Computed values

| formula | symmetry | system | functional | remark | result |
|---|---|---|---|---|---|
| Zn2GeSiN4 | P2_1, #4 | sheared by +4.5% between the [001] and [010] axes | GGA-PBE | - | me* 0.27 m₀ |
| WCoNi2 | Pmmm | - | rev-vdW-DF2 | not the ground state | magnetization M 0.00 μ_B/atom |